Computed values

According to r²SCAN, hexagonal RbC6 (space group #194) has a modulus of rigidity (G) of 73 GPa and a Young's modulus of elasticity of 181 GPa.